DFT results

| Crystal | Space group | System | Method | Remark | Result |
|---|---|---|---|---|---|
| m-hafnium(IV) oxide | - | interstitial B (B$_\text{i}$), μ$_{tot}$(q = 0) = 1 μB, μ$_{tot}$(q = -1) = 0 μB | HISS | one charge is never the lowest (negative U); the host also self-traps holes; such values missed their lab check | E$_{em}$ for hole capture at q = -1 (vertical, if radiative) 3.81 eV |
| elemental silicon | Fd$\bar{3}$m, cubic | In on Si's site at the intrinsic stacking fault on (111), 0 charge state, its own carrier present, heavy-doping regime | PBEsol on rescaled r2SCAN geometries (VASP) | not checked against measurements | E$_{seg}$ at the site nearest the fault plane, negative for binding -0.177 eV |
| Cu interstitial in carbon-doped oxide (SiCOH) with CH3:Si = 2:3 | - | averaged over the lowest-energy site in each cell | r2SCAN+rVV10 on r2SCAN geometries | not checked against measurements; the glass is a bond-switching model | (-1/+1) thermodynamic transition level above the valence band edge 4.11 eV |
| O at the Σ5 (310)[001] symmetric tilt grain boundary in bcc Mo | - | interstitial, 6.37 solute atoms/nm² | LAK + Landauer transport | the same calculation in r2SCAN missed its lab check on pure metals' clean boundaries | segregation-induced change in GB specific resistance 0.363 fΩ m²; RA 1.07 fΩ m²; 1 − T̄ (T̄ = mean electron transmission probability) 55.8 %; G/A (Landauer) 0.5237 ×10¹⁵ S/m² |
| two-atom system of uncharged Al and Kr in free space | - | lowest-energy state found, ratio of the interatomic potential to the unscreened nuclear repulsion | scalar-relativistic r2SCAN | not checked against measurements | ratio of the interatomic potential to the unscreened nuclear Coulomb repulsion at 3 Å 3.92e-05; ratio of the interatomic potential to the unscreened nuclear Coulomb repulsion at 3.25 Å 8.51e-06 |
| amorphous SiO$_{2}$ film surface with an areal OH density of 4.1/nm² | - | reaction PhSH → SPh* + H* (by S-H scission, opening one of the surface's Si-O bonds; PhSH = benzenethiol), A = 1.45 nm² per cell | r2SCAN+rVV10 | this method missed its lab check on barriers; one patch of a glass that a learned potential made; the slab has a lower form | ΔE‡ (from the adsorbed state) 1.52 eV; energy of the transition state with respect to the separated reactants 0.58 eV |
| bare Co(0001) | - | ordered monolayer of the alkyne C14H26 (R-C≡CH → RCC* + ½ H2, R = dodecyl), 5.44 molecules per nm², 2 per cell | r2SCAN+rVV10 on rev-vdW-DF2 geometries | not checked against measurements | energy change per molecule on reaction of the gas with the uncoated surface (negative if energy is released) -2.84 eV; WF of the uncoated surface 5.12 eV |
| bulk layered hexagonal (P63/mmc) AlN | - | - | r2SCAN on r2SCAN+rVV10 geometries | not checked against measurements | excess energy over wurtzite bulk (P63mc) 221.8 meV per cation |
| RuAl (CsCl prototype), Σ3 (111)[1$\bar{1}$0] symmetric tilt grain boundary, Si on Al site | - | solute concentration at the boundary of 1 atom/0.62 nm² | DFT (PBEsol) | not checked against measurements; the fracture surfaces are metastable | Δ(2γ_int) per solute atom in the Rice-Wang model, solute at its most stable site on either fracture surface (negative = embrittling) -0.52 eV |
| a bilayer of WSSe (S-W-Se from the bottom) on WSSe (Se-W-S from the bottom) in AbA CbC stacking | - | sites lettered from the bottom, anions in capitals | DFT-LDA | not checked against measurements | total energy minus that of the AbA BaB stacking sequence 20.32 meV per unit cell; spacing of the atomic planes bounding the van der Waals gap 2.965 Å; rigid-layer shear mode frequency 13.9 1/cm; rigid-layer LBM frequency 23.9 1/cm |
| amorphous indium gallium zinc oxide with an atomic ratio of In:Ga:Zn = 1:2:1 | - | O atom (bonded to 2 In and 1 Ga; 3.25 Å from the defect) at an O vacancy holding two H (charge 0; as two H on metals; the missing O was bonded to 3 In; nearest metals In at 2.1 Å, In at 2.1 Å, In at 2.1 Å, Ga at 3.2 Å and Zn at 3.7 Å) | LAK on r2SCAN geometries | such values missed their lab check; a learned potential made the glass | ¹⁷O QCC (C_Q) 4.38 MHz |
| gaseous Rh(allyl)(CO) | - | name: (allyl)(carbonyl)rhodium | ωB97M-V without VV10//ωB97X-D3(BJ) | not checked against measurements | static isotropic electronic polarizability α$_{iso}$ 12.8 Å^3 |
| ruthenium thermal ALD on the Ru(0001) surface by alternating Ru(CH$_{2}$CHCHCH$_{2}$)(CO)$_{3}$ and N$_{2}$O pulses | - | doses: 10 Pa for 2 s then 100 Pa for 10 s, with 5 s purges | a mean-field microkinetic model on r2SCAN+rVV10//rev-vdW-DF2 (worse than guessing on published processes) | this model missed its lab check; the precursor already loosens a ligand as it lands; the model has no sink for the precursor's carbon, so any that stays limits growth; no growth of Ru, with solid C favoured; that may be false, as this functional puts deposition too far uphill | net GPC (Ru, 100 °C) 0.00 atoms/nm²; net GPC (Ru, 200 °C) 0.00 atoms/nm² |
| gas-phase reaction [BH2F]2 → 2 BH2F | - | - | a collision-limit estimate on ωB97M(2)//PBE0-D3(BJ) | not checked against measurements | log10 of an upper bound on the high-pressure rate constant in s⁻¹ at 200 °C 11.9; log10 of an upper bound on the high-pressure rate constant in s⁻¹ at 300 °C 13.0 |
| the Si vacancy on Ru/Si-terminated CsCl-type RuSi(110) | - | ideal cut | r2SCAN + transition-state theory with r2SCAN vibrations | this method missed its lab check on pure metals' adatoms | log10 of the single-defect diffusivity transverse to [001] in cm² s⁻¹ at 300 °C -17.5; log10(δD_s / cm³ s⁻¹) at 100 °C across [001], stoichiometric crystal -66.4; log10(δD_s / cm³ s⁻¹) at 300 °C across [001], stoichiometric crystal -46.5; log10(δD_s / cm³ s⁻¹) at 400 °C across [001], stoichiometric crystal -41.0 |
| amorphous indium gallium zinc oxide with an atomic ratio of In:Ga:Zn = 5:1:6 | - | O atom (bonded to 2 In, 1 Ga and 1 Zn; 3.22 Å from the defect) at interstitial H (charge -1; as H on metal; nearest metals In at 1.9 Å, Zn at 1.9 Å, Zn at 3.0 Å, In at 3.1 Å and In at 3.3 Å) | HSE06 on r2SCAN geometries | such values missed their lab check; a learned potential made the glass; usually not the lowest form at this charge | ¹⁷O QCC (C_Q) -3.15 MHz |